With PET-OMat-S (machine-learned potential), we obtain for MgIr2Zn6 (R-3m) a volume per atom of 14 Å³/atom.